1. Al3InPAs3 [Cm]: PET-OMat-S (machine-learned potential) highest Γ-point phonon frequency of the simulation cell 258.8 cm-1, enthalpy of mixing ΔH_mix from the C2/m end members In4PAs3 and Al4PAs3 15.68 meV atom⁻¹
2. LiSb3O4F2 [Amm2]: r²SCAN lowest optical phonon frequency at Γ (imaginary shown as negative) -109.8 cm-1, orientationally averaged electronic relative permittivity ε_r,∞ 3.863, n_avg (long-wavelength limit, mean over directions) 1.966
3. YAgS2 [P-421m]: DD-r²SCANH theoretical smallest direct gap 2.533 eV
4. AgCuAl2O4 [P-6m2], +0.5% biaxial strain in the (0001) plane: PBEsol+U+D3 theoretical energy gap 1.38 eV
5. MgIn2GeN4 [Pm]: GGA-PBEsol (remark: without LO-TO splitting) highest optical phonon frequency at Γ 710 cm-1
6. TaHfSi [Fmmm]: r²SCAN+SOC volume per atom 17.0 Å3/atom
7. RbSnAs [P3m1]: PET-OMat-S+D3(BJ) (machine-learned potential) bulk modulus 27 GPa
8. ScZrN [P-6m2]: PET-MAD-S 1.6 (machine-learned potential) bulk modulus 121 GPa